## SbAsSe₃ (Pnma, #62)
r2SCAN+rVV10 results
ratio of bulk to shear moduli (K/G): 1.90
longitudinal wave velocity: 3.12 km/s
sound velocity vT (shear mode): 1.73 km/s
average acoustic velocity: 1.93 km/s
Debye characteristic temperature: 194 K
amorphous limit of the lattice thermal conductivity: 0.42 W/mK

## TbAuAl (Pnma, #62)
DFT (r2SCAN) results
remark: metallic, and in good metals electrons carry most of the heat
ratio of bulk to shear moduli (K/G): 2.08
longitudinal wave velocity: 4.05 km/s
sound velocity vT (shear mode): 2.19 km/s
average acoustic velocity: 2.45 km/s
Debye characteristic temperature: 265 K
amorphous limit of the lattice thermal conductivity: 0.62 W/mK

## ScZrGe₂ (Amm2, #38)
DFT (r2SCAN) results
remark: metallic, and in good metals electrons carry most of the heat
ratio of bulk to shear moduli (K/G): 1.67
longitudinal wave velocity: 5.74 km/s
sound velocity vT (shear mode): 3.31 km/s
average acoustic velocity: 3.67 km/s
Debye characteristic temperature: 411 K
amorphous limit of the lattice thermal conductivity: 0.97 W/mK

## Sr₆CaZr(BO₃)₆ (R-3, #148)
DFT (r2SCAN) results
ratio of bulk to shear moduli (K/G): 1.58
longitudinal wave velocity: 5.46 km/s
sound velocity vT (shear mode): 3.20 km/s
average acoustic velocity: 3.55 km/s
Debye characteristic temperature: 452 K
amorphous limit of the lattice thermal conductivity: 1.2 W/mK